Simulation summary

1. Ni3Si (space group I4/mmm, no. 139): r2SCAN ε″ (interband, 3 eV) 7.8, ε″ (interband, 5 eV) 7.2